At the GGA-PBE level, the (001) surface of BaOsSi [P4/nmm] shows a surface formation energy of 0.13 J/m². According to r2SCAN+rVV10, a (100)-oriented La$_{4}$Pb surface [I4/m, no. 87] has a surface formation energy of 0.91 J/m². According to r²SCAN, a (100)-oriented BaPtP surface [P2$_{1}$3, no. 198] has a surface formation energy of 0.76 J/m². According to r²SCAN, the (311) surface of HfZr2 [Cmcm] has a surface formation energy of 1.81 J/m². At the GGA-PBE level, the (111) surface of LiIrB [Fddd] shows a surface formation energy of 1.65 J/m². At the r2SCAN+rVV10 level, a (11-21)-oriented RhB surface [P-6m2, no. 187] (alternative slab cut) shows a surface formation energy of 2.15 J/m². At the GGA-PBE level, a (110)-oriented AuIn$_{2}$ surface [Fm-3m, no. 225] shows a surface formation energy of 0.53 J/m². At the r²SCAN level, the (10-14) surface of Rh2O3 [R-3c] shows a surface formation energy of 1.94 J/m². At the r2SCAN+rVV10 level, a (110)-oriented half-Heusler VRuSb surface shows a surface formation energy of 2.07 J/m². According to r²SCAN, a (001)-oriented Ca$_{2}$AgSi surface [Imma, no. 74] has a surface formation energy of 0.52 J/m². At the r²SCAN level, a (100)-oriented SrNiC$_{2}$ surface [Amm2, no. 38] (nonmagnetic calculation) shows a surface formation energy of 1.24 J/m². At the r2SCAN+rVV10 level, a (110)-oriented Heusler Ru$_{2}$TiSn surface shows a surface formation energy of 2.54 J/m². According to GGA-PBE, a (110)-oriented Th$_{3}$GeS$_{2}$ surface [I4/mmm, no. 139] has a surface formation energy of 0.75 J/m². According to r²SCAN, a (211)-oriented spinel ZnCo$_{2}$O$_{4}$ surface (nonmagnetic calculation) (remark: may be polar) has a surface formation energy of 2.33 J/m². At the r2SCAN+rVV10 level, the (001) surface of Li8HgCd3Cl16 [P2/m] shows a surface formation energy of 0.10 J/m². At the r²SCAN level, a (101)-oriented Ti$_{5}$AlSb$_{2}$ surface [I4/mcm, no. 140] shows a surface formation energy of 1.68 J/m².